Simulation summary

At the ωB97X-D3(BJ) level, gaseous LaMeCl2⁺ (doublet, cation of: dichloro(methyl)lanthanum) shows a La–C interatomic distance of 3.335 Å, a distance between the central La atom and a coordinating Cl atom of 2.498 Å, a C-La-Cl bond angle (min.) of 96 deg, a θ_max(C–La–Cl) of 99 deg and a bond angle ∠(Cl–La–Cl) of 110 deg.